Relaxed structures from a DFT study of an O vacancy near the interface of Al2SiO5 on GaN(0001)

They can include metastable forms and reference structures, such as a clean host or a free molecule. Learned potentials proposed many of the starting structures, and made any amorphous part.

A periodic cell (Al30Ga75H4N75O75Si15, charge +2), relaxed in HSE06:
274
Lattice="11.4785 0 0 -0.4415 11.47 0 0.5053 -0.5656 23.5528" pbc="T T T"
N 3.584 0.925 0.032
N 0.982 10.131 0.042
N 0.471 1.663 0.075
N 2.7 3.961 0.075
N 8.069 5.541 0.071
N 10.278 7.836 0.05
N 7.232 8.603 0.061
N 9.373 10.867 0.084
Ga 8.454 0.701 0.547
Ga 5.377 1.496 0.502
Ga 7.567 3.74 0.592
Ga 4.509 4.515 0.577
Ga 1.405 5.288 0.613
Ga 9.868 6 0.612
Ga 6.694 6.819 0.641
Ga 3.625 7.525 0.558
Ga 5.84 9.818 0.592
Ga 2.799 10.562 0.615
Ga 2.248 2.196 0.701
Ga 10.704 3.003 0.688
Ga 0.576 8.322 0.656
Ga 8.939 9.071 0.732
Ga -0.341 11.376 0.732
N 8.459 0.682 2.503
N 5.39 1.448 2.473
N 7.585 3.737 2.536
N 4.506 4.491 2.539
N 3.606 7.552 2.537
N 5.836 9.878 2.537
N 2.285 2.192 2.617
N 10.682 2.979 2.612
N 1.413 5.287 2.563
N 9.817 6.03 2.565
N 6.714 6.803 2.586
N 0.551 8.326 2.584
N 8.938 9.094 2.64
N 2.745 10.617 2.563
N -0.358 11.376 2.641
Ga 6.7 0.185 3.183
Ga 3.636 0.925 3.204
Ga 8.901 2.465 3.197
Ga 5.819 3.227 3.183
Ga 2.743 3.998 3.196
Ga 11.136 4.768 3.23
Ga 8.038 5.524 3.199
Ga 4.938 6.277 3.181
Ga 1.869 7.051 3.231
Ga 10.263 7.808 3.234
Ga 7.147 8.588 3.213
Ga 4.066 9.335 3.185
Ga 0.99 10.108 3.242
Ga 9.34 10.889 3.24
Ga 0.522 1.698 3.26
N 6.704 0.182 5.134
N 8.907 2.464 5.15
N 5.818 3.229 5.136
N 4.935 6.275 5.134
N 4.059 9.346 5.142
N 3.621 0.932 5.157
N 0.522 1.697 5.197
N 2.732 3.988 5.152
N 11.132 4.757 5.171
N 8.034 5.522 5.152
N 1.851 7.05 5.172
N 10.248 7.823 5.176
N 7.141 8.59 5.157
N 0.97 10.116 5.184
N 9.341 10.889 5.177
Ga 11.552 -0.087 5.819
Ga 8.46 0.689 5.807
Ga 5.383 1.452 5.787
Ga 2.294 2.209 5.807
Ga 10.673 2.976 5.801
Ga 7.579 3.737 5.785
Ga 4.493 4.501 5.795
Ga 1.422 5.261 5.806
Ga 9.803 6.034 5.785
Ga 6.692 6.799 5.773
Ga 3.628 7.556 5.779
Ga 0.537 8.33 5.815
Ga 8.905 9.095 5.797
Ga 5.819 9.867 5.787
Ga 2.74 10.617 5.81
N 5.375 1.459 7.732
N 7.576 3.738 7.745
N 9.81 6.035 7.727
N 6.682 6.803 7.723
N 3.626 7.549 7.716
N 8.902 9.095 7.748
N 5.817 9.875 7.737
N 11.53 -0.084 7.775
N 8.462 0.692 7.76
N 2.275 2.197 7.774
N 10.678 2.977 7.757
N 4.477 4.492 7.757
N 1.423 5.256 7.759
N 0.538 8.341 7.765
N 2.727 10.619 7.776
Ga 8.028 5.547 8.311
Ga 6.688 0.191 8.379
Ga 3.628 0.941 8.378
Ga 0.504 1.691 8.399
Ga 8.914 2.476 8.378
Ga 5.803 3.232 8.394
Ga 2.724 3.973 8.426
Ga 11.133 4.764 8.366
Ga 4.923 6.277 8.398
Ga 1.876 7.051 8.367
Ga 10.239 7.825 8.356
Ga 7.129 8.583 8.373
Ga 4.063 9.313 8.371
Ga 0.943 10.136 8.406
Ga 9.322 10.871 8.41
N 8.047 5.577 10.243
N 6.68 0.218 10.326
N 3.64 0.939 10.34
N 11.148 4.77 10.332
N 1.88 7.048 10.297
N 10.252 7.825 10.298
N 7.11 8.58 10.323
N 4.063 9.283 10.308
N 0.476 1.682 10.388
N 8.931 2.502 10.354
N 5.807 3.237 10.36
N 2.696 3.926 10.427
N 4.912 6.254 10.35
N 0.907 10.174 10.396
N 9.275 10.873 10.386
Ga 7.587 3.827 10.822
Ga 1.436 5.299 10.946
Ga 9.806 6.056 10.859
Ga 6.676 6.79 10.909
Ga 0.545 8.325 10.866
Ga 5.799 9.879 10.921
Ga 2.761 10.577 10.859
Ga 11.435 -0.072 11.05
Ga 8.424 0.721 10.953
Ga 5.371 1.454 11.029
Ga 2.267 2.1 10.96
Ga 10.691 3.016 10.962
Ga 4.478 4.497 11.039
Ga 8.877 9.042 11.003
Ga 3.617 7.536 11.084
H 8.987 8.858 12.529
O 3.133 10.618 12.622
O 7.643 3.939 12.689
O 9.808 5.726 12.729
O 6.844 6.503 12.717
O 0.859 8.232 12.659
O 5.844 10.216 12.695
O 1.941 1.228 12.82
O 4.196 4.345 12.838
O 8.321 1.105 12.853
O 5.616 1.717 12.922
O 11.159 3.178 12.901
O 1.245 5.498 12.853
O 3.582 7.258 12.89
O 10.854 0.325 12.97
Al 7.238 2.394 13.329
Al 11.195 4.889 13.44
Al 8.202 5.537 13.537
Si 2.676 -0.07 13.64
Al 0.369 1.677 13.589
Al 2.263 6.651 13.792
Al 9.35 0.197 13.989
Si 0.51 8.856 14.077
Si 6.268 10.028 14.184
O 7.952 10.134 14.201
O 1.099 10.37 14.22
Al 6.271 7.035 14.338
Si 4.329 4.624 14.386
O 10.479 8.757 14.518
Al 5.052 1.451 14.621
O 8.059 7.089 14.695
O 5.833 8.633 14.833
O 3.56 0.517 14.857
O 8.722 4.531 14.927
O 5.587 5.507 14.86
Al 8.809 8.658 14.912
O 6.81 2.384 15.01
O 1.259 7.647 15.001
O 4.184 3.115 15.121
O 3.032 5.457 15.07
O 6.16 -0.217 15.19
O 0.782 1.718 15.238
O 11.23 5.333 15.21
O 9.536 0.932 15.532
Si 9.821 4.849 15.993
Al 0.193 6.86 16.348
O 8.829 9.367 16.466
Al 1.173 0.848 16.601
Si 6.652 2.566 16.581
O 5.26 1.648 16.743
Al 3.538 2.617 16.813
O 10.212 3.444 16.768
O 1.078 10.616 16.804
O 1.92 3.593 16.931
Al 2.923 5.211 16.915
O 9.792 6.198 16.935
Al 6.237 -0.038 16.955
Al 9.527 1.51 17.145
O 6.792 3.948 17.283
O 7.552 1.393 17.414
O 1.559 6.282 17.352
O 11.341 8.243 17.37
O 2.753 1.122 17.451
Al 0.342 3.298 17.585
Al 2.756 10.86 17.615
O 4.14 4.032 17.721
O 3.964 6.686 17.659
O 6.809 6.821 17.738
O 11.415 1.436 17.849
Si 0.579 9.502 17.924
Si 8.364 9.725 17.907
O 6.745 10.152 17.851
O 4.439 10.858 18.032
Al 8.531 6.728 18.228
O 9.445 -0.201 18.319
O 2.21 9.176 18.255
Si 5.404 6.946 18.49
Al 2.488 7.386 18.459
Al 5.664 4.164 18.63
O 8.62 8.429 18.828
O 9.182 2.485 18.983
O 11.38 4.075 19.063
O 11.409 10.35 19.088
O 8.882 5.238 19.185
O 5.022 8.352 19.192
Al 5.539 10.034 19.236
Al 10.86 0.254 19.262
Al 7.573 1.73 19.429
Si 9.815 3.996 19.499
O 5.44 5.659 19.537
O 6.224 2.812 19.595
O 7.064 0.111 20.015
O 2.071 6.964 20.031
O 10.705 0.941 20.916
O 10.137 3.68 21.122
O 5.334 10.018 21.071
O 7.792 2.096 21.247
O 1.732 -0.383 21.3
O 1.453 2.56 21.294
O 2.327 4.731 21.291
O 9.369 7.289 21.303
O 8.014 9.834 21.317
O 4.642 2.66 21.382
O 0.254 6.003 21.435
O 6.331 7.534 21.363
O 0.221 8.637 21.433
O 2.917 9.045 21.365
Si 6.269 2.972 21.523
Al 0.47 4.218 21.546
O 6.695 4.514 21.462
Al 5.666 5.908 21.534
Si 2.42 6.359 21.484
O 4.048 6.696 21.484
Si 6.74 10.776 21.511
Al 4.588 8.452 21.608
Al 9.5 2.112 21.696
Al 7.923 8.127 21.731
Al 0.87 1 21.787
Al 3.072 3.221 21.788
Si 10.861 7.3 21.848
Si 1.503 9.58 21.829
H 4.033 0.352 22.567
H 8.515 4.989 22.606
H 9.88 10.227 22.62
N 7.178 -0.338 23.252
N 6.339 2.685 23.38
N 2.306 6.519 23.352
N 9.466 1.92 23.515
N 11.671 4.152 23.479
N 5.472 5.719 23.525
N 4.615 8.741 23.523

A periodic cell (Al30Ga75H4N75O75Si15, charge +2), relaxed in HSE06:
274
Lattice="11.4785 0 0 -0.4415 11.47 0 0.5053 -0.5656 23.5528" pbc="T T T"
N 3.569 0.878 0.03
N 0.951 10.082 0.025
N 0.466 1.607 0.054
N 2.707 3.901 0.101
N 8.069 5.507 0.083
N 10.263 7.794 0.063
N 7.213 8.588 0.081
N 9.352 10.828 0.076
Ga 8.428 0.661 0.527
Ga 5.363 1.461 0.498
Ga 7.563 3.7 0.579
Ga 4.517 4.465 0.578
Ga 1.408 5.227 0.631
Ga 9.872 5.955 0.615
Ga 3.641 7.495 0.564
Ga 5.816 9.803 0.585
Ga 2.778 10.509 0.588
Ga 2.235 2.14 0.707
Ga 10.692 2.944 0.678
Ga 6.703 6.791 0.652
Ga 0.559 8.28 0.657
Ga 8.931 9.035 0.736
Ga -0.357 11.33 0.721
N 8.45 0.648 2.496
N 5.382 1.417 2.477
N 7.584 3.702 2.534
N 4.507 4.456 2.547
N 3.608 7.52 2.545
N 5.827 9.852 2.541
N 2.278 2.152 2.625
N 10.677 2.936 2.612
N 1.415 5.247 2.58
N 9.818 5.994 2.575
N 6.717 6.773 2.598
N 0.547 8.29 2.589
N 8.936 9.063 2.649
N 2.735 10.581 2.552
N -0.366 11.341 2.637
Ga 6.695 0.157 3.182
Ga 3.631 0.887 3.199
Ga 8.896 2.429 3.194
Ga 5.821 3.193 3.183
Ga 2.745 3.959 3.198
Ga 11.134 4.726 3.229
Ga 8.041 5.488 3.198
Ga 4.939 6.244 3.179
Ga 1.868 7.017 3.23
Ga 10.26 7.773 3.236
Ga 7.142 8.563 3.211
Ga 4.059 9.307 3.181
Ga 0.984 10.075 3.235
Ga 9.333 10.861 3.237
Ga 0.516 1.659 3.262
N 6.706 0.16 5.141
N 5.823 3.203 5.144
N 4.937 6.249 5.137
N 4.058 9.325 5.144
N 3.623 0.907 5.161
N 0.523 1.669 5.203
N 8.909 2.436 5.156
N 2.736 3.96 5.16
N 11.134 4.727 5.178
N 8.039 5.492 5.156
N 1.853 7.024 5.177
N 10.251 7.795 5.183
N 7.141 8.567 5.161
N 0.968 10.093 5.185
N 9.343 10.869 5.183
Ga 11.554 -0.112 5.825
Ga 8.461 0.665 5.815
Ga 5.384 1.428 5.789
Ga 2.295 2.184 5.806
Ga 10.675 2.948 5.804
Ga 7.585 3.711 5.789
Ga 4.497 4.476 5.794
Ga 1.424 5.235 5.806
Ga 9.807 6.005 5.787
Ga 6.697 6.771 5.763
Ga 3.631 7.532 5.773
Ga 0.541 8.308 5.814
Ga 8.911 9.072 5.789
Ga 5.819 9.845 5.783
Ga 2.738 10.595 5.807
N 5.381 1.442 7.744
N 9.818 6.013 7.738
N 6.692 6.779 7.714
N 3.634 7.534 7.714
N 8.917 9.08 7.745
N 5.821 9.858 7.741
N 11.539 -0.099 7.792
N 8.465 0.675 7.782
N 2.278 2.185 7.779
N 10.685 2.956 7.767
N 7.588 3.719 7.757
N 4.486 4.477 7.763
N 1.428 5.238 7.766
N 0.551 8.33 7.771
N 2.727 10.609 7.778
Ga 8.033 5.53 8.319
Ga 10.252 7.807 8.348
Ga 7.144 8.559 8.345
Ga 6.688 0.172 8.385
Ga 3.628 0.931 8.377
Ga 0.513 1.678 8.413
Ga 8.927 2.462 8.391
Ga 5.813 3.219 8.396
Ga 2.734 3.958 8.426
Ga 11.14 4.74 8.374
Ga 4.935 6.266 8.389
Ga 1.885 7.034 8.362
Ga 4.058 9.301 8.358
Ga 0.953 10.123 8.419
Ga 9.331 10.852 8.417
N 3.638 0.944 10.341
N 11.16 4.747 10.35
N 8.052 5.568 10.262
N 4.93 6.26 10.344
N 1.899 7.039 10.296
N 10.277 7.812 10.291
N 7.135 8.56 10.285
N 4.057 9.286 10.298
N 6.674 0.197 10.361
N 0.495 1.679 10.414
N 8.951 2.496 10.379
N 5.821 3.233 10.367
N 2.715 3.924 10.437
N 0.926 10.171 10.431
N 9.287 10.861 10.403
Ga 7.6 3.816 10.841
Ga 8.43 0.716 10.944
Ga 1.45 5.293 10.943
Ga 9.82 6.045 10.851
Ga 6.685 6.793 10.919
Ga 0.566 8.312 10.866
Ga 5.812 9.839 10.858
Ga 2.781 10.586 10.882
Ga 5.362 1.46 11.028
Ga 2.279 2.11 10.98
Ga 10.714 3.002 11.017
Ga 4.495 4.508 11.031
Ga 8.891 9.02 10.992
Ga 11.445 -0.068 11.07
Ga 3.637 7.538 11.075
H 8.98 8.76 12.505
O 3.241 10.757 12.637
O 7.639 3.944 12.716
O 9.806 5.722 12.72
O 0.904 8.191 12.67
O 5.86 9.768 12.678
O 8.255 1.092 12.839
O 4.254 4.472 12.84
O 1.263 5.516 12.841
O 6.827 6.549 12.752
O 2.01 1.321 12.916
O 5.577 1.753 12.926
O 3.601 7.335 12.892
O 10.879 0.39 12.966
O 11.202 3.185 12.997
Al 7.216 2.403 13.365
Al 11.216 4.926 13.45
Al 8.195 5.569 13.514
Si 2.711 -0.018 13.656
Al 0.408 1.675 13.731
Al 2.22 6.762 13.734
Al 9.381 0.299 13.963
Si 0.544 8.895 14.061
Si 6.407 10.078 14.083
O 8.06 10.179 14.093
O 1.124 10.403 14.104
Si 4.291 4.791 14.383
Al 6.311 7.113 14.393
O 10.507 8.831 14.479
Al 4.993 1.702 14.629
O 8.077 7.198 14.682
O 3.67 0.496 14.919
O 5.541 5.654 14.921
Al 8.874 8.729 14.934
O 6.703 2.382 15.03
O 8.654 4.665 14.97
O 1.293 7.732 14.998
O 6.288 -0.292 15.146
O 4.067 3.262 15.071
O 3.001 5.617 15.057
O 5.984 8.781 15.124
O 11.19 5.498 15.171
O 9.511 1.17 15.426
O 0.846 1.44 15.361
Si 9.802 5.042 15.966
Al 0.182 7.077 16.378
O 8.673 9.47 16.456
Al 5.843 10.022 16.517
Si 6.542 2.414 16.643
O 1.754 10.622 16.594
O 5.041 1.674 16.676
O 10.181 3.637 16.741
Al 3.743 0.111 16.776
Al 3.361 2.866 16.763
O 1.798 3.827 16.803
Al 1.129 0.686 16.884
Al 2.849 5.4 16.909
O 9.795 6.357 16.945
Al 9.479 1.896 16.991
O 11.439 8.635 17.138
O 6.588 3.875 17.226
O 2.691 1.395 17.449
O 7.662 1.515 17.425
O 1.47 6.415 17.406
Al 0.308 3.417 17.576
O 4.505 10.547 17.578
O 4.008 4.169 17.74
O 3.907 6.759 17.735
Si 0.998 9.68 17.726
O 11.236 1.642 17.786
O 6.761 6.874 17.824
Si 8.448 9.634 18.016
O 6.775 9.811 17.99
Al 8.507 6.692 18.278
O 0.228 10.979 18.384
O 9.428 -0.394 18.567
Al 5.568 4.141 18.62
Si 5.346 6.948 18.59
Al 2.405 7.38 18.629
O 2.144 9.061 18.606
O 8.836 8.316 18.823
O 9.175 2.526 19.017
O 11.367 4.107 19.102
Al 10.836 0.388 19.153
O 8.861 5.216 19.187
Al 5.426 10.077 19.197
Al 7.55 1.695 19.337
O 4.951 8.34 19.338
O 6.207 2.808 19.587
Si 9.807 3.997 19.554
O 5.411 5.622 19.572
O 6.916 0.095 19.927
O 2.019 6.78 20.142
O 10.713 0.921 20.871
O 5.226 10.052 21.075
O 1.627 -0.499 21.236
O 7.76 1.983 21.213
O 10.108 3.63 21.161
O 1.454 2.498 21.291
O 9.298 7.278 21.342
O 7.917 9.829 21.264
O 4.633 2.62 21.38
O 2.299 4.671 21.405
O 11.55 5.885 21.444
O 6.325 7.5 21.372
O 0.167 8.557 21.407
O 2.871 8.912 21.41
Si 6.266 2.919 21.487
O 6.72 4.458 21.473
O 4.085 6.628 21.525
Al 4.585 8.416 21.548
Si 6.655 10.787 21.462
Al 0.447 4.167 21.576
Al 5.702 5.858 21.567
Si 2.488 6.287 21.575
Al 9.473 2.043 21.664
Al 0.859 0.932 21.754
Al 3.062 3.151 21.813
Si 10.801 7.229 21.849
Al 7.883 8.143 21.755
Si 1.455 9.488 21.802
H 4.031 0.313 22.565
H 8.522 4.959 22.617
H 9.874 10.185 22.613
N 7.147 -0.366 23.233
N 6.338 2.64 23.371
N 2.307 6.467 23.392
N 9.454 1.872 23.495
N 11.673 4.096 23.512
N 5.485 5.675 23.547
N 4.608 8.702 23.506

A periodic cell (Al30Ga75H4N75O75Si15, charge +1, net moment 1 μB), relaxed in HSE06:
274
Lattice="11.4785 0 0 -0.4415 11.47 0 0.5053 -0.5656 23.5528" pbc="T T T"
N 3.579 0.932 0.025
N 0.457 1.681 0.079
N 2.685 3.973 0.066
N 8.058 5.545 0.068
N 10.273 7.836 0.053
N 7.229 8.597 0.062
N 0.982 10.128 0.057
N 9.374 10.872 0.088
Ga 8.461 0.713 0.545
Ga 5.374 1.502 0.491
Ga 3.61 7.533 0.533
Ga 7.557 3.743 0.578
Ga 4.495 4.519 0.563
Ga 1.395 5.305 0.599
Ga 9.855 6.007 0.609
Ga 6.678 6.819 0.631
Ga 5.838 9.819 0.583
Ga 2.8 10.565 0.605
Ga 2.238 2.205 0.687
Ga 10.693 3.02 0.68
Ga 0.572 8.323 0.655
Ga 8.934 9.076 0.727
Ga -0.338 11.385 0.722
N 8.455 0.692 2.502
N 5.381 1.455 2.467
N 7.576 3.744 2.528
N 4.494 4.497 2.531
N 3.595 7.56 2.526
N 5.83 9.884 2.533
N 2.277 2.2 2.608
N 10.671 2.991 2.609
N 1.402 5.296 2.555
N 9.805 6.038 2.563
N 6.702 6.808 2.581
N 0.541 8.332 2.586
N 8.93 9.101 2.638
N 2.74 10.624 2.558
N -0.364 11.384 2.637
Ga 6.693 0.193 3.172
Ga 3.627 0.933 3.194
Ga 0.513 1.707 3.249
Ga 8.892 2.475 3.192
Ga 5.809 3.234 3.172
Ga 2.731 4.007 3.185
Ga 11.126 4.778 3.224
Ga 8.026 5.53 3.192
Ga 4.924 6.285 3.169
Ga 1.861 7.058 3.224
Ga 10.254 7.816 3.231
Ga 7.139 8.593 3.205
Ga 4.058 9.34 3.175
Ga 0.983 10.116 3.233
Ga 9.334 10.897 3.233
N 6.694 0.191 5.125
N 8.895 2.473 5.145
N 5.806 3.238 5.127
N 2.719 3.997 5.143
N 8.023 5.53 5.146
N 4.921 6.284 5.126
N 4.047 9.354 5.135
N 3.609 0.941 5.15
N 0.509 1.706 5.188
N 11.12 4.768 5.166
N 1.839 7.059 5.167
N 10.237 7.832 5.173
N 7.13 8.597 5.151
N 0.959 10.124 5.179
N 9.331 10.897 5.173
Ga 11.542 -0.079 5.812
Ga 8.449 0.697 5.801
Ga 5.372 1.461 5.777
Ga 2.281 2.219 5.798
Ga 10.661 2.986 5.793
Ga 7.567 3.746 5.779
Ga 4.479 4.509 5.786
Ga 1.41 5.271 5.802
Ga 9.791 6.043 5.782
Ga 6.678 6.807 5.765
Ga 3.615 7.565 5.774
Ga 0.525 8.339 5.812
Ga 8.895 9.103 5.794
Ga 5.808 9.876 5.777
Ga 2.729 10.626 5.805
N 5.364 1.469 7.72
N 10.662 2.988 7.748
N 7.562 3.748 7.737
N 4.461 4.501 7.748
N 9.798 6.047 7.725
N 6.666 6.811 7.714
N 3.61 7.558 7.71
N 8.89 9.103 7.746
N 5.803 9.885 7.726
N 11.518 -0.076 7.768
N 8.448 0.701 7.753
N 2.26 2.209 7.762
N 1.408 5.268 7.754
N 0.524 8.35 7.762
N 2.712 10.628 7.771
Ga 8.014 5.556 8.306
Ga 6.674 0.2 8.374
Ga 3.615 0.956 8.367
Ga 0.488 1.701 8.392
Ga 8.9 2.485 8.373
Ga 5.787 3.243 8.387
Ga 2.708 3.982 8.424
Ga 11.119 4.773 8.364
Ga 4.907 6.285 8.393
Ga 1.859 7.061 8.371
Ga 10.228 7.836 8.364
Ga 7.113 8.592 8.365
Ga 4.05 9.321 8.365
Ga 0.928 10.143 8.409
Ga 9.309 10.881 8.408
N 8.033 5.587 10.234
N 6.663 0.228 10.318
N 3.626 0.958 10.32
N 8.914 2.511 10.345
N 5.79 3.251 10.348
N 11.132 4.779 10.325
N 4.893 6.265 10.342
N 1.861 7.058 10.3
N 10.242 7.839 10.309
N 7.089 8.589 10.307
N 4.049 9.289 10.299
N 0.455 1.692 10.369
N 2.676 3.937 10.419
N 0.891 10.18 10.4
N 9.261 10.883 10.379
Ga 7.568 3.835 10.816
Ga 2.749 10.593 10.836
Ga 9.79 6.064 10.859
Ga 6.659 6.799 10.899
Ga 0.537 8.333 10.901
Ga 5.782 9.889 10.922
Ga 8.408 0.73 10.953
Ga 5.357 1.468 11.029
Ga 2.246 2.109 10.956
Ga 10.675 3.025 10.96
Ga 4.46 4.508 11.038
Ga 1.419 5.307 10.954
Ga 8.853 9.055 10.996
Ga 11.42 -0.057 11.056
Ga 3.599 7.545 11.09
H 8.912 8.875 12.52
O 3.163 10.672 12.582
O 7.636 3.944 12.677
O 9.79 5.733 12.722
O 6.82 6.503 12.701
O 0.89 8.226 12.695
O 5.856 10.222 12.691
O 8.317 1.107 12.846
O 1.905 1.247 12.767
O 4.17 4.363 12.83
O 5.628 1.745 12.906
O 11.139 3.185 12.89
O 1.217 5.51 12.854
O 3.553 7.266 12.892
O 10.839 0.334 12.956
Al 7.248 2.403 13.339
Al 11.173 4.892 13.448
Al 8.182 5.545 13.53
Si 2.69 -0.027 13.597
Al 0.353 1.686 13.593
Al 2.205 6.701 13.797
Al 9.341 0.187 13.988
Si 0.493 8.904 14.097
Si 6.242 10.038 14.194
O 7.926 10.142 14.23
O 1.131 10.4 14.163
Al 6.251 7.044 14.325
Si 4.295 4.652 14.382
O 10.43 8.857 14.412
Al 5.045 1.497 14.609
O 8.044 7.095 14.665
O 3.545 0.625 14.77
O 5.566 5.524 14.845
O 5.809 8.635 14.819
O 8.693 4.529 14.909
Al 8.796 8.662 14.895
O 6.794 2.389 15.013
O 1.175 7.672 15.038
O 4.17 3.151 15.115
O 3.004 5.488 15.064
O 6.126 -0.217 15.194
O 0.764 1.727 15.236
O 11.199 5.324 15.21
O 9.492 0.945 15.514
Si 9.789 4.836 15.986
Al 0.15 6.841 16.409
Al 1.101 0.7 16.533
O 8.84 9.259 16.487
Si 6.617 2.553 16.59
O 0.344 10.513 16.615
O 5.217 1.644 16.72
Al 3.458 2.56 16.773
O 10.173 3.433 16.753
O 1.896 3.581 16.9
Al 2.903 5.194 16.923
O 9.743 6.192 16.915
Al 6.161 -0.051 16.968
Al 9.514 1.475 17.142
O 6.749 3.94 17.287
O 1.543 6.247 17.338
O 2.668 1.004 17.364
O 7.515 1.388 17.429
Al 0.322 3.24 17.541
O 11.355 8.109 17.578
O 4.092 3.988 17.72
O 3.92 6.719 17.671
O 11.37 1.433 17.833
O 6.766 6.815 17.752
O 6.744 10.137 17.817
Si 0.467 9.54 17.866
Si 8.355 9.706 17.898
O 2.13 9.298 18.127
Al 8.496 6.735 18.224
O 4.513 10.956 18.205
O 9.442 -0.221 18.29
Al 2.384 7.478 18.385
Al 3.22 -0.357 18.482
Si 5.355 6.953 18.501
Al 5.61 4.147 18.625
O 8.567 8.428 18.862
O 9.159 2.492 18.988
O 11.369 4.06 19.016
Al 10.87 0.241 19.235
O 8.875 5.246 19.176
O 5.035 8.362 19.239
O 11.412 10.329 19.157
Al 5.613 10.036 19.262
Al 7.563 1.731 19.424
Si 9.811 3.999 19.469
O 5.39 5.647 19.537
O 6.205 2.808 19.604
O 7.164 0.093 20.041
O 2.08 7.025 19.991
O 10.689 0.957 20.899
O 10.142 3.703 21.104
O 5.385 10.023 21.097
O 7.781 2.122 21.249
O 1.433 2.581 21.304
O 2.324 4.747 21.257
O 9.374 7.257 21.312
O 1.692 -0.376 21.373
O 4.632 2.692 21.388
O 0.294 6.026 21.428
Si 2.389 6.381 21.436
O 6.334 7.52 21.366
O 2.922 9.087 21.366
O 8.056 9.815 21.369
Si 6.263 2.987 21.506
Al 0.464 4.227 21.531
O 6.689 4.528 21.46
Al 5.64 5.908 21.513
O 4.027 6.714 21.482
O 0.222 8.637 21.455
Si 6.789 10.77 21.534
Al 4.59 8.463 21.574
Al 9.494 2.131 21.67
Al 7.928 8.104 21.727
Al 0.838 1.02 21.783
Al 3.058 3.238 21.773
Si 10.866 7.302 21.849
Si 1.498 9.587 21.84
H 4.023 0.355 22.56
H 8.505 4.996 22.602
H 9.874 10.232 22.624
N 7.193 -0.33 23.269
N 2.296 6.527 23.341
N 6.329 2.691 23.377
N 9.462 1.932 23.5
N 11.659 4.169 23.472
N 5.456 5.721 23.518
N 4.616 8.747 23.511
